rearranged form of bare monoclinic HfO2(001), then modified (O replaced by S: 8.5 per nm²), recoil ejection of HfS4 from the surface, kick along the outward normal to the group HfS4 as a whole with ligands that it shared with its neighbours, which has 2 Hf-O and 7 S-Hf bonds to the surface and whose Hf lies 1.38 Å below the highest atom, 1.06 nm² cell at 0 K by PBEsol on r2SCAN geometries (remark: not checked against measurements) → frozen-atom removal energy (to take neutral HfS4 far away with every atom frozen) 20.18 eV
pristine Cu(111) after an uptake of 9.1 Cl atoms nm⁻², recoil ejection of CuCl from the surface, kick along the outward normal to the group CuCl as a whole with ligands that it shared with its neighbours, which has 9 Cu-Cu, 2 Cu-Cl and 2 Cl-Cu bonds to the surface and whose Cu lies 1.60 Å below the highest atom, 0.66 nm² cell at 0 K by PBEsol on r2SCAN geometries (remark: the same calculation in r2SCAN missed its lab check on differences between elements' cohesive energies) → frozen-atom removal energy (to take neutral CuCl far away with every atom frozen) 4.54 eV
Si0.5Ge0.5(100)-(2×1), with one H on each dimer atom, then modified (added HCl: 4.9 per nm²), recoil ejection of SiHCl2 from the surface, kick along the outward normal to the group SiHCl2 as a whole, which has 1 Si-Ge bond to the surface and whose Si lies 2.42 Å below the highest atom, 1.22 nm² cell at 0 K by r²SCAN (remark: not checked against measurements) → frozen-atom removal energy (to take neutral SiHCl2 far away with every atom frozen) 2.45 eV
fluorinated α-Al2O3(0001), with 15.3 bridging F per nm², then modified (O replaced by 2 F: 2.9 per nm²), recoil ejection of AlF from the surface, kick along the outward normal to the group AlF as a whole, which has 5 Al-F bonds to the surface and whose Al lies 1.35 Å below the highest atom, 1.37 nm² cell at 0 K by r2SCAN+rVV10 on r2SCAN geometries (remark: not checked against measurements) → frozen-atom removal energy (to take neutral AlF far away with every atom frozen) 14.05 eV
H/Si(110) (initially one H atop each surface Si) with 1.6 × 10¹⁴ cm⁻² of added HCl, recoil ejection of Cl from the surface, kick along the outward normal to the Cl atom, which has 1 Cl-Si bond to the surface and is outermost, 1.25 nm² cell at 0 K by RPBE on r2SCAN geometries (remark: the same calculation in r2SCAN missed its lab check on differences between elements' cohesive energies) → frozen-atom removal energy (to take neutral Cl far away with every atom frozen) 4.19 eV
Cl-covered α-cristobalite SiO2(101) (4.9 Cl atoms/nm²), recoil ejection of SiCl from the surface, kick along the outward normal to the group SiCl as a whole, which has 3 Si-O bonds to the surface and whose Si lies 1.88 Å below the highest atom, 1.63 nm² cell at 0 K by RPBE on r2SCAN geometries (remark: not checked against measurements) → frozen-atom removal energy (to take neutral SiCl far away with every atom frozen) 14.32 eV
initially bare GaAs(110), then modified (added Cl: 1.5 per nm²), recoil ejection of AsCl from the surface, kick along the outward normal to the group AsCl as a whole, which has 3 As-Ga bonds to the surface and whose As lies 1.99 Å below the highest atom, 1.35 nm² cell at 0 K by r²SCAN (remark: not checked against measurements) → frozen-atom removal energy (to take neutral AsCl far away with every atom frozen) 4.62 eV
pristine Mo(100) after an uptake of 1.3 N atoms nm⁻², recoil ejection of MoN from the surface, kick along the outward normal to the group MoN as a whole with ligands that it shared with its neighbours, which has 9 Mo-Mo and 4 N-Mo bonds to the surface and whose Mo lies 0.60 Å below the highest atom, 0.79 nm² cell at 0 K by RPBE on r2SCAN geometries (remark: the same calculation in r2SCAN missed its lab check on differences between elements' cohesive energies) → frozen-atom removal energy (to take neutral MoN far away with every atom frozen) 10.11 eV
fluorinated anatase TiO2(001), with 4.7 terminal F per nm², recoil ejection of TiF from the surface, kick along the outward normal to the group TiF as a whole, which has 4 Ti-O bonds to the surface and whose Ti lies 1.45 Å below the highest atom, 1.28 nm² cell at 0 K by RPBE on r2SCAN geometries (remark: not checked against measurements) → frozen-atom removal energy (to take neutral TiF far away with every atom frozen) 15.20 eV
initially bare Ru(0001), then modified (added O: 11.9 per nm²), recoil ejection of O from the surface, kick along the outward normal to the O atom, which has 3 O-Ru bonds to the surface and is outermost, 0.76 nm² cell at 0 K by PBEsol on r2SCAN geometries (remark: the same calculation in r2SCAN missed its lab check on differences between elements' cohesive energies) → frozen-atom removal energy (to take neutral O far away with every atom frozen) 5.79 eV
reconstructed amorphous InGaZnO4 with OH, then OH replaced by Cl at 6.9 per nm², recoil ejection of ZnCl from the surface, kick along the outward normal to the group ZnCl as a whole with ligands that it shared with its neighbours, which has 3 Zn-O, 1 Zn-Cl and 2 Cl-Zn bonds to the surface and whose Zn lies 1.70 Å below the highest atom, 1.16 nm² cell at 0 K by r2SCAN+rVV10 on r2SCAN geometries (remark: not checked against measurements; a learned potential made the glass) → frozen-atom removal energy (to take neutral ZnCl far away with every atom frozen) 9.11 eV